Within rev-vdW-DF2//r2SCAN+rVV10, the reaction [C3H7O]* + HfCp(NMe2)3 → NMe2* + [C3H7O]Hf(C5H5)(NMe2)2 (HfCp(NMe2)3 = (cyclopentadienyl)tris(dimethylamido)hafnium) at a full inhibitor layer of isopropanol (bound by iPrOH → C3H7O* + ½ H2; 3.8 per nm²) on bare Ru(0001) surface (1.57 nm² cell) (remark: not checked against measurements; the separated products may be too high) is found to have a reaction energy (from the separated reactants to the separated products) of -0.13 eV.